First-principles data

## monoclinic ZnN6 [C2, No. 5]
optB88-vdW results
remark: doubtful
electron band mass: 1.52 m_e

## CsAgO2 [Pmmm]
vdW-DF-C09 results
remark: doubtful: it relaxed to a cell whose proportions differ from the given one's by over 8%
volume: 18.4 Å3/atom

## tetragonal Sr5SSe4 [I4/mmm, No. 139], external pressure of 1 GPa
r2SCAN results
volume: 29.6 Å3/atom

## trigonal Zn6S3Se2Te [P31m, No. 157]
PBEsol results
remark: without LO-TO splitting
ω_max(Γ): 303 cm^-1

## orthorhombic WAg2Cu [Pmmm, No. 47]
PET-MAD-S 1.6 (machine-learned potential) results
E_form: 0.65 eV atom⁻¹

## trigonal La2H2ClI3 [P3m1, No. 156]
PET-OMat-S+D3(BJ) (machine-learned potential) results
volume: 27.2 Å3/atom

## monoclinic SnPb3F4Br4 [Cm, No. 8], under uniaxial strain of +1.6% in the [010] direction
r²SCAN+rVV10 results
remark: doubtful: the cells may differ in a second way, such as a distortion that only some of them made, so their differences needn't come from the stated change
strain-induced change in total energy: 1.048 meV/atom
longitudinal stress in uniaxial tension (+) or compression (−): 1.028 GPa

## RbOsF6 [R-3m]
r²SCAN+SOC results
net spin moment: 0.36 μB/atom

## monoclinic lanthanum diselenide [P21/c, No. 14]
PET-OMat-S (machine-learned potential) results
volume: 26.3 Å3/atom

## monoclinic Li2LaInTe4 [P2/m, No. 10]
PET-MAD-S 1.6 (machine-learned potential) results
volume: 29.5 Å3/atom

## CaF2-type nickel disilicide, +1.2% isotropic strain within the (111) plane
PBEsol results
ρ0λ within the basal plane: 12.08 10⁻¹⁶ Ω m²
c-axis resistivity–mean free path product: 13.89 10⁻¹⁶ Ω m²
strain-induced change in total energy: 3.098 meV/atom
avg. in-plane stress (+ = tension): 3.161 GPa

## rhombohedral CaYAsS [R3m, No. 160], lattice fixed to that of CaYPS
r2SCAN results
mean NN distance: 2.837 Å
average distance from the As site to its 6 nearest neighbors: 2.852 Å

## triclinic NiO2F2 [P-1, No. 2], lattice fixed to that of PdO2F2
LDA+U results
theoretical band gap: 0.65 eV

## orthorhombic Na2InI3 [Immm, No. 71]
PBEsol results
remark: doubtful: it relaxed to a cell whose proportions differ from the given one's by over 8%
Γ-point frequency of the computational cell's topmost phonon branch: 145.2 cm^-1

## corundum-type indium sulphide
r²SCANh results
theoretical band gap: 1.63 eV
experimental value: In2S3 (I41/amd): band gap 2.1 eV

## Ti4GeC2S [P-6m2]
r2SCAN results
volume: 12.9 Å3/atom